| Formula | Space group | System | Functional | Remark | Result |
|---|---|---|---|---|---|
| the aqueous reaction H3PO4 + Si(OH)3(OHf(OH)3) → Si(OH)3(OP(O)(OH)2) + Hf(OH)4 | - | undissociated molecules at 1 mol/L in pure water, no explicit solvent | LC-ωPBE-D3(BJ)/SMD//B3LYP-D4 | checked against only a few measurements | ΔG_rxn at 25 °C 22.6 kJ/mol |
| dissociative electron ionisation of an isolated CF2BrCF2Br molecule giving neutral CF2BrCFBr, F⁺ and 2 outgoing electrons | - | parent molecule: 1,2-dibromotetrafluoroethane | B2GP-PLYP-D3(BJ)//ωB97X-D3(BJ) | this method's mean absolute error is over its lab check's limit | reaction threshold energy from thermochemistry at 0 K 22.14 eV |
| the gas-phase reaction [Sn(OH)4]2 → 2 Sn(OH)4 | - | - | a collision-limit estimate on ωB97M(2)//PBE0-D3(BJ) | not checked against measurements | log10 k_∞ (s⁻¹), upper bound, 200 °C 6.7; log10 k_∞ (s⁻¹), upper bound, 300 °C 9.1; log10 k_∞ (s⁻¹), upper bound, 400 °C 10.8 |
| alpha-quartz SiO2 | P3221 | interstitial Si, net spin 0 μB at charge +4 and 1 μB at charge +3, in a metastable form at charge +3 | hybrid DFT (HSE06) | one charge is never the lowest (negative U); an unsure charge correction; the carrier changes its orbital on the way; one vibration describes it poorly; from an extrapolated curve; such barriers missed their lab check, and real ones can be far lower | Marcus-theory energy barrier to electron capture, initial charge +4 0.14 eV; E_b (Marcus), hole capture, q = +3 0.00 eV |
| Σ5 (310) twin boundary in B20 CoSi | - | - | DFT (r2SCAN) | not checked against measurements; r2SCAN probably overstates its magnetism | work of separation per unit area 2.96 J/m² |
| h-BN (monolayer, free-standing), defect: S_N | - | - | rev-vdW-DF2 | - | q at E_F = E_VBM + E_g/2 1 e |
| CoSi2 | #225 | freestanding (110) thin film (t = 1.13 nm), 6 atomic planes, ordered array of 5 O adatoms per nm² on the upper surface, at 300 K, current flow in the [1-10] direction | RPBE on rescaled r2SCAN geometries | not checked against measurements | ballistic conductance per unit width for a Fermi level shift of -0.2 eV 10.2 G₀/nm; ballistic conductance per unit width for a Fermi level shift of -0.1 eV 9.57 G₀/nm; ballistic conductance per unit width for a Fermi level shift of +0.1 eV 7.96 G₀/nm; ballistic conductance per unit width for a Fermi level shift of +0.2 eV 8.49 G₀/nm |
| breaking of the Ge-Si bond in a cluster model of SiGe, GeHF2-SiH3, on reaction with HF2⁻ in the aqueous phase | - | 3 additional explicit water molecules, 1 M etchant, associative mechanism | ωB97M-V/C-PCM//B3LYP-D4 | this method missed its lab check; B3LYP-D4 and ωB97M-V disagree, so the saddle may be misplaced; ωB97M-V's barriers for Ge and SiGe are far above those from measured etch rates | Gibbs free energy of activation ΔG‡ at 25 °C for the greatest climb from the reactants or any previously reached minimum 149.2 kJ/mol; log10(k_Eyring/s⁻¹) per bond at 25 °C with 1 mol/L etchant -13.3 |
| MgCu2-type HfMo2 | - | - | DFT (PBEsol) | not checked against measurements | (ħω_p)² 26.7 eV² |
| (Dy, H) co-doped anatase TiO2 (1 Dy_Ti + 1 H_i in 8 f.u.) | - | most stable configuration found, fully relaxed cell, P1 symmetry | HSE06 on r2SCAN+rVV10 geometries | not checked against measurements; 4f levels left out | calculated electronic band gap 3.82 eV |
| seventh transition state in the aqueous cleavage of the Si-N bond of Si(NH2)3-NHSiH3 (a cluster model of silicon nitride) by acid hydrolysis with H3O⁺ | - | 3 further explicit waters, etchant at 1 mol/L, associative path; at this point: Si-N breaks | ωB97M-V/SMD//B3LYP-D4 | - | Si-N Wiberg bond order (bond to the leaving group) 0.19; IAO net charge q(Si) of the central atom 1.77 e; IAO partial charge of the leaving nitrogen atom -0.98 e |
| amorphous Ga-Zn mixed oxide with a molar Ga-to-Zn ratio of 5:1 | - | O atom (bonded to 2 Ga and 1 Zn at 1.86 to 1.99 Å), no defects, quench #2 | LAK on r2SCAN geometries | such values missed their lab check; a learned potential made the glass | C_Q(¹⁷O) 5.11 MHz |
| bare Ru(0001) | - | (ethylcyclopentadienyl)(pyrrolyl)ruthenium adsorbed on a full inhibitor layer of bis(dimethylamino)dimethylsilane (bound by SiMe2(NMe2)2 → SiC6H17N2* + ½ H2; 1.9 per nm²), 1.57 nm² cell | r2SCAN+rVV10 | it binds more strongly between the inhibitors | d_min(H_molecule–N_inhibitor) 2.41 angstrom; precursor Ru height above the top non-hydrogen atom of the undisturbed layer 1.7 angstrom; sum of the Bader net atomic charges over the adsorbed molecule -0.01 e |
| substitutional Bi on the Pb site at the 180° domain wall lying in the (100) plane of tetragonal PbTiO3 | - | SrTiO3-clamped a and b axes, net charge +1 on the defect, crystal coordinates (0, 0, 0) in the non-polar parent cell, defect density on the wall 1 per 65 Å², wall moving as a whole flat front | r2SCAN+rVV10 | not checked against measurements; uncorrected for its images' field, which can attract the wall | migration barrier for the domain-wall step through the defect, easier direction 0.205 eV; barrier to the wall stepping through the defect in the less favorable direction 0.469 eV |
| rutile SnO2 | P42/mnm | Mo on Sn's site, charge +2, atom: Sn with 6 O at 2.02 to 2.18 Å, 3.2 Å from the defect | HSE06 ΔSCF on r2SCAN geometries | such values missed their lab check, which had only other elements | ΔBE(Sn 3d) vs. defect-free bulk 1.01 eV |
| gaseous BF2(SMe2) | - | name: (dimethyl sulfide)difluoroboron | ωB97M-V//ωB97X-D3(BJ) | not checked against measurements | adiabatic IE 5.11 eV |
| YF3(010) | - | reaction Y(hfac)* + 2 F* → Y vacancy + YF2(hfac)(g) at a top Y atom (originally bonded to 8 F), 1.66 nm² cell | HSE06-D3(BJ)//r2SCAN+rVV10 | not checked against measurements | E_des(etch product) 5.36 eV |
| SiH3(NMe2) adsorbed on bare β-Mo2N(001) | - | associative (non-dissociative) adsorption at 0.69 nm⁻² | r2SCAN+rVV10 | this method missed its lab check; partly dissociated, with a bond stretched by over 18%; the surface is metastable, as it has a lower form; at best metastable, as a reacted form is lower in r2SCAN+rVV10 | adsorption energy (negative if bound) -3.52 eV |
| a-Al2O3 (7.2 OH/nm²) | - | MoOCl4 adsorbed on a full inhibitor layer of acetylacetone (enol) (bound by Hacac + OH* → C5H7O2* + H2O; 3.6 per nm²), 1.11 nm² surface unit cell | r2SCAN+rVV10 | one patch of a glass that a learned potential made; the adsorbed precursor is ionized, so this holds only at about one per cell; the slab has a lower form | d_min(Cl_molecule–H_inhibitor) 2.90 angstrom; precursor Mo height above the top non-hydrogen atom of the undisturbed layer 1.1 angstrom; sum of the Bader net atomic charges over the adsorbed molecule -0.54 e |
| (Sc, W) co-doped monoclinic Hf0.5Zr0.5O2 (P21/c) with 6.25% Sc and 3.12% W on the cation sites | - | fully relaxed, single Zr15Hf14Sc2WO64 SQS | DFT (PBEsol) | not checked against measurements | pseudocubic lattice parameter, shortest axis 5.104 angstrom; intermediate pseudo-cubic cell parameter 5.184 angstrom; longest pseudocubic lattice constant 5.276 angstrom |
| Si | #227 | substitutional Tl on the Si site at the (111) extrinsic stacking fault, net charge -1 e | r2SCAN (VASP) | - | Q_Bader(Tl), site nearest the fault plane -0.3 e; closest thallium–silicon contact at the position nearest the plane of the fault 2.522 angstrom; distance of the Tl atom from its nominal position when occupying the site nearest the fault plane 0.00 angstrom; Bader charge of Tl far from the fault -0.3 e; shortest Tl–Si bond length far from the fault 2.525 angstrom; Tl off-site displacement (far from the fault plane) 0.00 angstrom |
| amorphous Si3N4 with 4.3 NH2 and 4.3 NH per nm² | - | reaction N-H* + RuCpEt(CO)2 → N-RuEt(CO)2* + CpH (RuCpEt(CO)2 = dicarbonyl(cyclopentadienyl)(ethyl)ruthenium) at a full inhibitor layer of acetylacetone (enol) (bound by Hacac + NH2* → C5H7O2* + NH3; 3.4 per nm²), 1.16 nm² cell | optB88-vdW//r2SCAN+rVV10 | not checked against measurements; from a constrained structure, not a true saddle; its edge-sharing tetrahedra may be unusually reactive; one patch of a glass that a learned potential made; the slab has a lower form | apparent barrier (transition state vs. separated reactants) 4.79 eV; reaction barrier from the adsorbed state 5.62 eV; change in transition-state energy on inhibition, inhibited minus uninhibited, most favourable site on each surface 4.16 eV |
| InGaZnO4 (amorphous, quench rate = 3 K/ps) | - | O atom (bonded to 3 Ga; 3.09 Å from the defect) at an O vacancy (charge +2; the missing O was bonded to 2 In and 1 Zn; nearest metals In at 2.2 Å, Zn at 2.5 Å, Ga at 2.9 Å, In at 3.4 Å and Zn at 3.5 Å) | DFT (r2SCAN) | not checked against measurements; a learned potential made the glass; without the cell's charged background, about 0.2 eV higher per unit of positive charge; with the core hole its sign may differ | O 1s BE shift (initial state only) vs. mean O BE of the defect-free film 1.18 eV; defect-induced initial-state shift in the O 1s binding energy of the same atom 0.19 eV |
| Ga-doped m-ZrO2 (P21/c), 6.25 cat% Ga, with 1.56% compensating O vacancies | - | fully relaxed, single Zr30Ga2O63 SQS | r2SCAN+rVV10 | - | effective CN of Ga 5.1; average bond length of Ga 1.983 angstrom; effective CN of Zr 6.6; average bond length of Zr 2.134 angstrom; effective CN of O 3.4; average bond length of O 2.127 angstrom |
| ScGe2 | #63 | at the r2SCAN equilibrium geometry, lattice constants ordered c < a < b | PBEsol + Boltzmann transport with a constant relaxation time | the same calculation in r2SCAN missed its lab check on Hall coefficients for a constant mean free path; a component's sign depends on the scattering that is assumed; so anisotropic that a polycrystal's value can lie far from the mean | ordinary low-field Hall coefficient R_H for B ∥ a at 295 K (negative for electrons) 0.150 ×10⁻¹⁰ m³/C; ordinary low-field Hall coefficient R_H for B ∥ b at 295 K (negative for electrons) -0.531 ×10⁻¹⁰ m³/C; ordinary Hall coefficient R_0 in the low-field limit (T = 295 K, H ∥ c, negative for electrons) 1.13 ×10⁻¹⁰ m³/C; direction-averaged ordinary low-field Hall coefficient R_H at 295 K (negative for electrons) 0.251 ×10⁻¹⁰ m³/C |
| c-In2O3 | - | nearest-neighbor C(O)–H(i) pair, charge +1, C1 symmetry, local vibrational mode: the 3rd highest of 6, a bend or wag of H across its bond to C | DFT (r2SCAN) | - | ν_harm 918 1/cm; harmonic vibrational wavenumber after ¹²C → ¹³C isotopic substitution of the defect's C 917 1/cm; harmonic wavenumber after ¹⁶O → ¹⁸O isotopic substitution of one oxygen atom 1.49 Å from the defect's carbon 917 1/cm |
| Σ55 (756)[11-2] symmetric tilt grain boundary in fcc Cu | - | - | RPBE | the same calculation in r2SCAN missed its lab check | specific grain boundary energy 0.598 J/m² |
| reaction MoO2Cl2* + H* → MoO2Cl* + HCl* on Si-terminated tetragonal MoSi2(112) precovered with 7.3 H per nm² | - | 1.24 nm² surface supercell | harmonic transition-state theory on RPBE//rev-vdW-DF2 | the surface itself rearranges; the layer rearranges into a higher form than its reference, and a lower one may exist; an adsorbed state may be short-lived; it may split as it lands; the barrier may be far too high, as the path may not begin at the reactant's lowest pose; may be too fast, as any rise to the separated fragments isn't counted | log10 of the forward rate constant in site⁻¹ s⁻¹ at 200 °C and unit coverages -15.1; log10 of the forward rate constant in site⁻¹ s⁻¹ at 300 °C and unit coverages -10.1; log10 of the forward rate constant in site⁻¹ s⁻¹ at 400 °C and unit coverages -6.6 |
| GaHCl + Cl⁻ channel of DEA to gaseous GaHCl2 | - | - | CCSD(T)//ωB97X-D3(BJ) | not checked against measurements | reaction threshold energy from thermochemistry at 0 K 0.83 eV |
| the gas-phase dissociative ionization e⁻ + CoOI → CoI + O⁺ + 2 e⁻ | - | - | B2GP-PLYP-D3(BJ)//ωB97X-D3(BJ) | not checked against measurements | reaction threshold energy from thermochemistry at 0 K 17.70 eV |
| Rh substituting for Al at the Σ3 (111)[1-10] symmetric tilt grain boundary in CsCl-type RhAl | - | one antisite atom per 0.61 nm² | DFT (r2SCAN) | not checked against measurements; the fracture surfaces are metastable | antisite-induced change in the ideal work of separation, per antisite atom, in the Rice-Wang model (negative if cohesion is weakened), antisite atom at the lowest-energy site on either fracture surface -0.61 eV; work-of-separation change per unit area with the antisite atom at its lowest-energy site on either fracture surface -0.16 J/m²; free-surface segregation energy of an antisite atom from a substitutional site in bulk RhAl to its most stable site on either fracture surface (negative if bound) -1.11 eV |
| the reaction Al(C2H5)3* → Al(C2H5)2* + C2H5* on Al-terminated θ-CuAl2(001) precovered with 4.1 C2H5 per nm² | - | 1.46 nm² cell | optB88-vdW//rev-vdW-DF2 | the same calculation in rev-vdW-DF2 missed its lab check on clean surfaces' barriers; the layer rearranges into a higher form than its reference, and a lower one may exist; getting through the layer probably has a higher barrier; it binds differently on the clean surface | ΔΔE_TS (covered − clean, each vs. gas phase) 0.51 eV |